Simulation summary

Q: What does rev-vdW-DF2 give for the band of the Mo-O stretch of O bonded to Mo (one mode per cell) at the reacting site after the step MoO2Cl2 → MoO2Cl* + Cl* on Ru(0001)-(2×2)-O (hcp hollow, 1/4 ML) (1.0 nm² surface cell) (remark: the product may have lower forms)?
A: The mean bond length ⟨r⟩ of the stretching bonds is 1.702 angstrom.

Task: estimate the rev-vdW-DF2 result for the band of the symmetric Hf-Cl stretch of Cl bonded to Hf (mixed with the skeletal bend at Hf bonded to three Cl and three O; one mode per cell) at the reacting site after the step Ta-O-H* + HfCl4 → Ta-O-HfCl3* + HCl (earlier: TaCl5 binds at O-H and loses Cl as HCl, then H2O replaces the grafted group's Cl with OH, releasing HCl (four times)) on (101) surface of α-cristobalite SiO₂ with 4.9 Q³ silanols/nm² (1.6 nm² surface cell) (remark: the product may have lower forms).
Answer: mean bond length ⟨r⟩ of the stretching bonds 2.396 angstrom

Q: What does DFT-PBEsol give for the band of the C-C stretch of CH3 bonded to C (mixed with the N-C stretch of CH3 bonded to N; the higher in wavenumber of 2 such; 2 modes per cell) at the reacting site before the step N-Hf(NH2)(NEtMe)2* + NH3 → N-Hf(NH2)2(NEtMe)* + HNEtMe (earlier: Hf(NEtMe)4 binds at N-H and loses NEtMe as HNEtMe, then NH3 replaces the grafted group's NEtMe with NH2, releasing HNEtMe) on β-Si₃N₄(0001) surface terminated with 6.0 NH₂ and 6.0 NH per nm² (1.5 nm² surface cell)?
A: The mean bond length ⟨r⟩ of the stretching bonds is 1.520 angstrom.

Q: What does DFT-PBEsol give for the band of the Si-H stretch of SiH bonded to Ge and two Si (one mode per cell) beside the reacting site before the step SiHCl3(g) → SiHCl2* + Cl* (at two bonded surface atoms (bare Ge and bare Ge)) on otherwise H-covered Si(110) (1.3 nm² cell)?
A: The mean bond length ⟨r⟩ of the stretching bonds is 1.513 angstrom.

Task: estimate the DFT-PBEsol result for the band of the O-H stretch of OH bonded to Hf (one mode per cell) at the reacting site before the step O-H* + HfCl4 → O-HfCl3* + HCl on amorphous HfO2 with 6.7 OH per nm² (1.2 nm² cell) (remark: one small patch, and a learned potential made the glass).
Answer: mean bond length ⟨r⟩ of the stretching bonds 0.969 angstrom

Q: What does r2SCAN+rVV10 give for the band of the Al-O stretch of OH bonded to two Al and Hf (one mode per cell) at the reacting site after the step O-H* + HfI4 → O-HfI3* + HI on hydroxylated α-Al2O3(0001), with 15.3 bridging OH per nm² (1.4 nm² cell) (remark: the product may have lower forms)?
A: The mean bond length ⟨r⟩ of the stretching bonds is 1.861 angstrom and the bond-parallel Cartesian force constant k_∥ between the two bonded atoms is 6.8 eV/Å².

Task: estimate the DFT-PBEsol result for the band of the O-H stretch of weakly hydrogen-bonded OH bonded to Ga and W (one mode per cell) at the reacting site before the step O-WF5* + H2O → O-WF4(OH)* + HF (earlier: WF6 binds at O-H and loses F as HF) on amorphous InGaZnO₄ surface with 6.9 OH groups per nm² (1.2 nm² surface cell) (remark: one small patch, and a learned potential made the glass).
Answer: mean bond length ⟨r⟩ of the stretching bonds 0.983 angstrom